Computed values

Q: What does r²SCAN+U give for monoclinic MgVF6 (No. 5)?
A: The electron effective mass is 16.00 m_e.

Task: estimate the r²SCAN result for monoclinic Y6ZnS5 (No. 12).
Answer: volume 21.8 Å³/atom

Q: What does r²SCAN give for rhombohedral La2NiIr3 (No. 166)?
A: The interband ε2 (0.5 eV) is 71, the interband ε2 (0.75 eV) is 55, the interband ε2 (1 eV) is 47, the interband ε2 (1.25 eV) is 49, the interband ε2 (1.5 eV) is 49 and the interband ε2 (2 eV) is 21.

Task: estimate the r²SCAN+rVV10 result for triclinic C15H13AgN8O3 (No. 2).
Answer: electron mass (at 4° from [101]) 2.2 m_e, electron mass (at 12° from [1−1−1]) 16 m_e and electron mass (at 12° from the normal to the ac plane) 21 m_e

Q: What does r²SCAN give for trigonal Ca2MgCu6 (No. 164)?
A: The shear modulus is 10.6 GPa, the Young's modulus is 30.2 GPa, the Poisson ratio is 0.42, the density is 5.22 g/cm³, the hydrostatic bulk modulus is 64.3 GPa and the universal anisotropy index is 16.

Task: estimate the r²SCAN result for Ga(SO4)F (P-1).
Answer: elastic constant (C11) 154 GPa, elastic constant (C12) 27.0 GPa, elastic constant (C13) 48.7 GPa, elastic constant (C22) 128 GPa, elastic constant (C23) 36.0 GPa and elastic constant (C33) 163 GPa

Q: What does r²SCAN give for rhombohedral YSc2MgRh4 (No. 166)?
A: The interband ε2 (0.5 eV) is 46, the interband ε2 (0.75 eV) is 56, the interband ε2 (1 eV) is 51, the interband ε2 (1.25 eV) is 31, the interband ε2 (1.5 eV) is 19 and the interband ε2 (2 eV) is 11.

Q: What does r²SCAN+rVV10 give for NH4Cl (P63mc)?
A: The electron density of states mass is 0.57 m_e, the effective density of conduction states at 300 K is 1.1e+19 per cm³, the distance to the next conduction band is 1.82 eV, the hole mass is 41 m_e, the hole density of states mass is 41 m_e and the effective density of valence states at 300 K is 6.7e+21 per cm³.